WCr10 (No. 12) | r²SCAN-L | density of electronic states g(E) within roughly 0.4 eV on either side of the Fermi level 0.760 states/eV per atom
Cs3NaO8 (C2/m) | r2SCAN meta-GGA | density of electronic states g(E) within roughly 0.4 eV on either side of the Fermi level 1.277 states/eV per atom | G_VRH 6.06 GPa | Young's modulus (Voigt–Reuss–Hill average) 16.79 GPa | VRH Poisson's ratio 0.386 | longitudinal acoustic velocity (polycrystalline average) 2.944 km s⁻¹ | polycrystalline shear wave velocity 1.267 km s⁻¹